Computed values

compound	symmetry	case	theory	mean density of states in a window of roughly ±0.4 eV centred on EF [states/eV per atom]
MgCuAl2	Cmcm	Cd at the Al position (Cd(Al)), 1 out of 16	DFT-PBE	0.274
HfTiGe2Si2	F222	neutral C interstitial (C(i)), calculated in a cell of 36 atoms	DFT (r2SCAN)	0.323